Simulation summary

With r2SCAN+U, we obtain for CuCdPtO4 in Imma a Cu-site μ_spin magnitude (incl. SOC) of 0.68 μ_B.
With r²SCAN, we obtain for Ir3Zn22 in C2/m an electronic density of states at the Fermi level N(EF) of 0.27 per eV per atom.
With r²SCAN, we obtain for Ca2RuN2 in C2/m an average net Bader charge per Ca atom of 1.42 e, an average net Bader charge per Ru atom of 0.19 e and an average net Bader charge per N atom of -1.51 e.
With r2SCAN+U shifted to the HSE06 gap, we obtain for Mg30NiTiO32 in P4/mmm a calculated absorption edge offset above Eg of 1.35 eV, a threshold energy for direct absorption of 10 per micrometer of 3.60 eV, an α_direct at λ = 589 nm of 0.00 per μm and an ideal solar cell efficiency for a 0.5 μm thick absorber with direct absorption only of 0.7 %.
Calculations on DyNi3Al9 in R32 with r²SCAN yield a number of interstitial electrons per formula unit of 0.53.
With r2SCAN+rVV10, we obtain for Sr2CaSnSe4 in P2/m a cell volume per atom of 28.6 Å³/atom.
Calculations on KFeMo2O8 in C2/c with r2SCAN+U yield a Vzz at the K nucleus of -1.40 ×10²¹ V/m², a K-site field-gradient asymmetry parameter of 0.30, an unsigned quadrupole coupling constant (QCC) of K of 2.04 MHz, a maximum potassium nuclear quadrupole resonance (NQR) frequency of 1.04 MHz, a Vzz at the Fe nucleus of 0.97 ×10²¹ V/m² and a Fe-site field-gradient asymmetry parameter of 0.70.
Calculations on AgMgF3 in Pnma with r²SCAN yield a conduction-band density-of-states effective mass of 0.49 m0, a CB effective density of states at 300 K of 8.6e+18 cm^-3, an energy offset of the second conduction band from the first of 2.70 eV, a mh* of 10 m0, a density of states effective mass of holes of 23 m0 and a NV (300 K) of 2.7e+21 cm^-3.
Calculations on BaPdZnIn in R3m with r²SCAN yield an imaginary dielectric function ε2 (interband only) at 0.5 eV of 61, an imaginary dielectric function ε2 (interband only) at 0.75 eV of 39, an imaginary dielectric function ε2 (interband only) at 1 eV of 23, an imaginary dielectric function ε2 (interband only) at 1.25 eV of 21, an imaginary dielectric function ε2 (interband only) at 1.5 eV of 18 and an imaginary dielectric function ε2 (interband only) at 2 eV of 9.2.
Calculations on MnScSn2Te5 in Cmc21 with r2SCAN+rVV10 yield an average Bader volume of Mn of 15.1 Å^3, an average Bader volume of Sc of 11.9 Å^3, an average Bader volume of Sn of 27.7 Å^3 and an average Bader volume of Te of 39.7 Å^3.
Calculations on La2PtSn4 in Amm2 with r²SCAN yield a L* (CIELAB colour) of 77, a CIE a* of 1, a CIE b* of 5 and a colour coordinate C* (CIELAB) of 5.
Calculations on C8H10CuN8O6 in P-1 with r2SCAN+rVV10 yield a net magnetization of 0.036 T.